DFT results

Task: estimate the r2SCAN result for the (100) surface plane of HfZr2Ti3N6 (hafnium zirconium titanium nitride) [#12] (14.0 Å slab).
Answer: surface energy σ 2.64 J m⁻²

Task: estimate the PET-MAD-S 1.6 (machine-learned potential) result for the (010) surface of AuCuSn2 [Imm2] (15.7 Å film).
Answer: surface energy σ 1.05 J m⁻²

Q: What does PBEsol give for the (001) surface plane of Cr2TiS4 (chromium titanium sulfide) [#12] (10.6 Å slab)?
A: The surface energy σ is 0.40 J m⁻².

Q: What does PBE give for the (10-11) surface plane of rhombohedral In2O3 (6.9 Å slab)?
A: The surface energy σ is 0.81 J m⁻².

Q: What does r2SCAN give for the (111) surface plane of δ′-LiAl3 (20.9 Å slab)?
A: The surface energy σ is 0.86 J m⁻².

Task: estimate the revPBE result for the (100) surface plane of Hf4PtCd intermetallic [#12] (22.6 Å slab) (remark: doubtful: it includes the strain energy of another functional's geometry).
Answer: surface energy σ 2.42 J m⁻²

Q: What does rev-vdW-DF2 give for the (100) surface of AgPt3Au2 [C2] (9.3 Å film) (remark: doubtful: it includes the strain energy of another functional's geometry)?
A: The surface energy σ is 1.43 J m⁻².

Task: estimate the r2SCAN result for the (11-20) surface plane of wurtzite ZnSe (6.0 Å slab).
Answer: surface energy σ 0.41 J m⁻²
In the lab, ZnSe (F-43m) shows a surface energy of 0.6 J/m² ((110) face, fracture energy, fracture experiments).